We ran r²SCAN on LaFe2Si (R-3m) and found that its N(E) within ~0.2 eV of EF is 0.728 states/eV per atom, its mean carrier speed at the Fermi energy is 3.670 10⁵ m/s, its spin polarization P close to the Fermi level is -12.55 % and its largest atomic spin magnetic moment is 2.170 Bohr magnetons. When In3Si2Bi2 (C2/m) is calculated with LDA, the N(E) within ~0.2 eV of EF is 0.364 states/eV per atom. When CaFeRuGe2 (I-4m2) is calculated with HISS, the net magnetization is 0.57 μ_B/atom. When AgCuGa2O4 (P-6m2) (-3.6% biaxial strain in the (0001) plane) is calculated with GGA-PBEsol, the cell volume per atom is 10.8 Å3/atom. We ran PBEsol+SOC on MgScTa (P3m1) and found that its cell volume per atom is 20.4 Å3/atom. When Al5AsSb4 (I-4) is calculated with r²SCAN, the cell volume per atom is 28.1 Å3/atom. When L12 CrPd3 (Pm-3m) (-1.5% uniaxial strain along [001]) is calculated with PBEsol+DMFT, the maximum PM-phase persistent d-shell moment is 4.276 Bohr magnetons and the max. instantaneous d moment is 4.373 Bohr magnetons. When InAl3Bi4 (P3m1) is calculated with PBEsol+SOC, the lowest zone-centre optic mode frequency (negative when imaginary) is 20.83 cm^-1. When SiSe2 (Ibam) (at 6 GPa) is calculated with HSE06+D3(BJ), the calculated energy gap is 1.82 eV. Experimentally, SiSe2 (phase not stated) at ambient pressure has a band gap of 2.4 eV. We ran GGA-PBEsol on RbNaCdSe2 (I-4m2) (remark: doubtful) and found that its static dielectric constant is 13.3. We ran GGA-PBEsol on Ga4AlP4As (Imm2) and found that its lowest zone-centre optic mode frequency (negative when imaginary) is 67.05 cm^-1, its average high-frequency dielectric constant is 10.60 and its direction-averaged n(0) is 3.256. When Zr3Au2Ga (P4/mmm) is calculated with OFR2, the enthalpy of formation is -0.55 eV per atom. We ran TM on Cd2HgBe2Se5 (R3m) and found that its enthalpy of formation is -0.42 eV per atom. When ZrVSi (P4/nmm) is calculated with LDA, the lowest zone-centre optic mode frequency (negative when imaginary) is 149.5 cm^-1. We ran HSE06 on YCuSnS3 (P2_1/m) and found that its lowest zone-centre optic mode frequency (negative when imaginary) is 51.86 cm^-1. When Zn3Al (C2/m) (-1% biaxial strain in the (010) plane) is calculated with optB88-vdW (remark: doubtful: the k-mesh, or the interpolation on it, may be too coarse), the cell volume per atom is 15.2 Å3/atom.